Within r2SCAN ΔSCF, the mean line of the regular Ta atoms inside the electrode in a stack of amorphous HfO2 sandwiched between TaN(001) electrodes with 4.8 additional O atoms/nm² (remark: one small model of the interface; the stack has a lower, rebuilt form) is found to have a difference of the Ta 4f binding energy from that of gaseous TaF5 (the solid's counted from the Fermi level, and the gas's from the vacuum level) of -11.86 eV.